First-principles data

Mo8BS16Br3 [R3] was studied in r2SCAN+rVV10, where its volume per atom equals 20.1 Å^3/atom.

Within r2SCAN+rVV10, Li4PbTe3 [No. 166] is found to have a net spin moment of 0.00 μ_B/atom.

Within isotropic Eliashberg theory in PBEsol, Hf3Ti2NbN6 [No. 12] is found to have an isotropic Migdal–Eliashberg critical temperature of 12.6 K.

Within DFT-r2SCAN, the (321) face of Sc3Os4Sn [No. 229] is found to have a γ_surf of 1.99 J m-2.

YRuBeB [No. 33] was studied in DFT-HSE06, where its computed Eg (direct) equals 0.42 eV.

Within DFT-r2SCAN, the (-313) face of K3Pb5ThF17 [No. 1] is found to have a γ_surf of 0.36 J m-2.

Within DFT-r2SCAN, Li4CuAl4Si3 [No. 215] is found to have a B0 of 63 GPa.

The (230) face of Y3NiRh2 [No. 62] (spin-unpolarized) was studied in DFT-r2SCAN, where its work function φ equals 3.48 eV.